formula & space group & method & binding energy of chains [meV/Å] \\
\hline
bismuth chloride (BiCl) & C2/m, monoclinic & r2SCAN+rVV10 & 245 \\